Ag substitutional for Cu at the θ-CuAl2 (211) twin boundary, substituting on the most open Cu site, one solute atom per 0.74 nm² by DFT-r2SCAN (remark: not checked against measurements) => solute segregation energy, referenced to a substitutional site in bulk CuAl2 (negative values favour segregation) -0.12 eV